Computed values

## hexagonal HgTe (space group P6₄22, #181)
PBEsol+D3(BJ) results
ΔE_f: -0.05 eV atom⁻¹
observed: HgTe (F-43m): formation enthalpy -7.6 kcal/mol (298 K)

## orthorhombic PdNiV (space group Pmmn, #59), cell parameters taken from NbNiPd
r²SCAN results
theoretical energy band gap: 0.00 eV

## rhombohedral In₈PAs₄Sb₃ (space group R3m, #160)
PET-MAD-S 1.6 (machine-learned potential) results
average volume per atom: 30.4 Å³/atom

## monoclinic Al₄Pt₂Ir (space group C2/m, #12)
GGA-PBEsol results
DOS near E_F (about ±0.2 eV): 0.337 states/eV per atom

## Mg2Pd2TeSeO12 (space group C2)
HSE06 results
effective mass of electrons: 1.81 m₀

## In5AlAs4Sb2 (space group Pmm2)
GGA-PBEsol results
average volume per atom: 29.1 Å³/atom

## tetragonal FeNi₃ (space group I4/mmm, #139)
HSE06 results
DOS near E_F (about ±0.2 eV): 0.301 states/eV per atom
spin polarization near the Fermi level: -30.91 %
max. atomic spin moment m_s: 3.457 μB
observed: Fe0.25Ni0.75 (Pm-3m): ordered moment 3.1 μB (single crystal, for Fe, 300 K, atomically ordered, neutron scattering)

## monoclinic Ag₂SrGeS₃Se (space group P2, #3)
M06-SX results
remark: doubtful: it includes the strain energy of another functional's geometry
ΔE vs. P1 order: 1.596 meV per atom

## orthorhombic Co₂Rh₃ (space group Cmmm, #65)
HSE06 results
magnetic moment per atom: 1.51 μB per atom

## orthorhombic Ir₄CoY (space group Cmmm, #65), at p = 10 GPa
r²SCAN results
DOS near E_F (about ±0.2 eV): 1.196 states/eV per atom

## tetragonal W₅AlTa₄ (space group P4/mmm, #123), biaxially strained by +2.4% in the (100) plane
MS1 results
DOS near E_F (about ±0.2 eV): 0.768 states/eV per atom

## tetragonal Ru₂Sr₃O₇, biaxially strained by +2% in the (110) plane, cell otherwise fixed
HSE06 results
DOS near E_F (about ±0.4 eV): 0.194 states/eV per atom
spin polarization near the Fermi level: -93.32 %
max. atomic spin moment m_s: 1.284 μB

## rhombohedral Ni₂Rh₃ (space group R3̄m, #166)
r²SCAN results
DOS near E_F (about ±0.2 eV): 1.317 states/eV per atom
spin polarization near the Fermi level: -20.07 %
max. atomic spin moment m_s: 0.872 μB

## tetragonal Na₂O₈IBr (space group I4̄m2, #119)
GGA-PBEsol results
effective mass of electrons: 0.65 m₀

## orthorhombic FeTl₂Se₂ (space group Ibam, #72)
HSE06 results
remark: not the ground state
average volume per atom: 29.1 Å³/atom

## monoclinic Co₄Fe₄SiGe₃ (space group Cc, #9)
GGA-PBEsol results
average volume per atom: 11.2 Å³/atom

## cubic BiAgSrBa (space group F4̄3m, #216), biaxially strained by -2% in the (111) plane
r²SCAN results
elastic strain energy: 5.298 meV per atom
average in-plane stress (σ_xx + σ_yy)/2 (tensile > 0): -1.160 GPa

## tetragonal Mg₂Ge₅ZnO₈ (space group P4mm, #99), at p = 0.5 GPa
B3LYP results
theoretical minimum vertical band gap: 2.441 eV
median optical transition energy E_med: 7.466 eV

## trigonal OsNb₂ (space group P3̄m1, #164)
GGA-PBEsol results
DOS near E_F (about ±0.2 eV): 0.601 states/eV per atom
mean Fermi speed: 5.937 10⁵ m/s

## hexagonal Co₃ScB₂ (space group P6/mmm, #191)
GGA-PBEsol results
remark: without LO-TO splitting
ω_max(Γ): 690 cm-1

## Cs5AuO2Te (space group P4/mmm), -0.75% uniaxial strain along [001]
HSE06 results
theoretical energy band gap: 2.20 eV

## triclinic CrK₂Si₃O₉ (space group P1, #1)
r²SCAN results
magnetic moment per atom: 0.13 μB per atom

## orthorhombic Fe₃Nd₃Ge₇ (space group Amm2, #38)
GGA-PBE results
average volume per atom: 19.0 Å³/atom

## Y5Sn3N8 (space group R-3m)
HSE06 results
ΔE_f: -0.73 eV atom⁻¹